formula & symmetry & system & theory & remark & result \\
\hline
monoclinic ZrO$_{2}$ & - & Si$_{\mathrm{Zr}}$-C$_{\mathrm{O}}$ pair, charge +1, spin 1/2, on the O site with 4 Zr at a mean 2.21 Å, about C1 symmetry, nucleus: Zr with 7 O at 2.02 to 2.31 Å, 3.21 Å from the atom with the most spin & DD-PBE0 on HSE06 geometries & this charge is never the stable one; the isotropic part is numerically unsure by about 3 MHz; the isotropic part lacks core polarization & isotropic ⁹¹Zr hyperfine coupling a -9.22 MHz \\
SiO2 on Si3N4 & - & added O atom (bonded to 2 Si at 1.61 to 1.79 Å with an angle of 148°; 2.6 Å into the amorphous Si3N4 from the interface) at interstitial O (charge -2; 2.6 Å into the amorphous Si3N4 from the interface) in a stack & HSE06 ΔSCF & atoms' shifts narrowly missed their lab check; one small model of the interface; includes this model's interface dipole & core-level O 1s binding-energy shift (relative to the mean line inside the amorphous SiO2 without the defect) -2.75 eV \\
Ga-Zn-O in the amorphous phase (Ga:Zn at. ratio 1:1) & - & O atom (bonded to 2 Ga and 1 Zn at 1.82 to 2.03 Å), defect-free, melt-quenched sample 7 & r²SCAN with semicore states & such values missed their lab check; a learned potential made the glass & quadrupole coupling C_Q of ¹⁷O 5.78 MHz \\
fluorinated bixbyite In2O3(111), with 10.1 F per nm² & - & etch step *InF3 + *O + HF(g) + HF(g) → *InF3-F + *O-H + HF(g) (HF splitting its H-F bond over InF3 and O, with a second HF as the proton's relay), at a site with one In that starts bonded to O at 2.09, O at 2.17, O at 2.29, F at 2.11, F at 2.16 and F at 2.24 Å, 1.78 nm² cell & r²SCAN+rVV10 & a surface atom is also pulled from its site; one edge is a state of the slab's back; the surface has many forms, and lower ones may exist & highest occupied level of the slab (after the step, with any gaseous product gone, relative to vacuum) -7.59 eV; lowest unoccupied level of the slab (after the step, with any gaseous product gone, relative to vacuum) -6.04 eV \\
clean (111) surface of iridium & - & band of the C-H stretch of CH bonded to two C and Ru (5 modes per cell) at the reacting site after the step RuCp2 → Ru(C5H5)* + C5H5*, simulation cell of 1.0 nm² & r²SCAN+rVV10 & such values missed their lab check in r2SCAN+rVV10; the product may have lower forms & harmonic wavenumber (intensity-weighted mean) 3236 cm-1; anharmonic wavenumber (Morse estimate) 3111 cm-1; harmonic wavenumber with D in place of H 2407 cm-1 \\
hydroxylated α-Al$_{2}$O$_{3}$(0001) termination with 15.3 μ-OH/nm² & - & C atom (bonded to 3 H and C; one of 4 alike) of intact adsorbed Ti(OEt)4, surface coverage 0.73 nm⁻² & r²SCAN+rVV10 & - & bond length C-H 1.09 Å; bond length C-C 1.52 Å; height above the adsorbate-free surface's top heavy atom 3.4 Å \\
GaN (gallium nitride) & - & Ir$_{\mathrm{i}}$ center, charge 0, spin 1/2, about Cs symmetry, nucleus: Ga with 4 N at 1.91 to 1.96 Å, 4.28 Å from the atom with the most spin & PBEsol on HSE06 geometries & - & quadrupole coupling eQVzz/h of ⁶⁹Ga 3.72 MHz; net spin on the atom (in its Voronoi cell) 0.001 electrons \\
F substitutional at the Te site of freestanding single-layer GaTe & - & - & r²SCAN+rVV10 & - & most stable charge with Fermi level in mid gap 0.00 e \\
ZrO$_{2}$ in the tetragonal P42/nmc structure with Al replacing 12.5% of the cations, charge-balanced by vacancies on 3.12% of the O sites & - & polar-phase (111) in-plane lattice, ε$_{∥}$ = +2%, this phase in its lowest-energy epitaxial orientation, single quasirandom Zr$_{28}$Al$_{4}$O$_{62}$ supercell & DFT-PBEsol & the same calculation in r2SCAN+rVV10 missed its lab check; the polar phase is strongly distorted; the tetragonal cell is distorted, and is tetragonal only on average & energy relative to the polar Pca21 film -16.8 meV per formula unit \\
WC (tungsten carbide) & No. 187 & N at a vacancy trap on the W sublattice, N in a W vacancy surrounded by 5 W and 1 C, C host atoms displaced from ideal sites, vacancy creation included, N supplied from N$_{2}$ gas, removed W to pure W & r²SCAN+rVV10 on rescaled r²SCAN geometries & not checked against measurements & solution energy (without zero-point energy) 5.88 eV; solution energy (with zero-point energy from r2SCAN) 5.91 eV \\
low-density non-crystalline InGaZnO$_{4}$ (mass density 5.24 g/cm³) & - & O atom (neighbours Ga at 1.91 Å (which has 4 O), In at 2.18 Å (5 O), In at 2.22 Å (6 O), In at 2.23 Å (6 O)), undefected host, quenched structure no. 8, broadening width 1 eV, energies corrected to reproduce the experimental peak in ZnO & r²SCAN with a full core hole & not checked against measurements; a learned potential made the glass & peak cross-section of the O K-edge absorption (1st of 2 peaks) 1.00 Mb; peak cross-section of the O K-edge absorption (2nd of 2 peaks) 0.91 Mb \\
clean (110) surface of Cu & - & reaction ZnEt2 → ZnEt* + Et* (dissociative adsorption), surface supercell of 1.08 nm² & r²SCAN+rVV10 & not checked against measurements & adsorption energy before reaction (negative if bound) -2.02 eV; reaction energy (from the separated reactants to the product) -2.14 eV; reaction energy (from the separated reactants to the product, at the best site found) -2.23 eV \\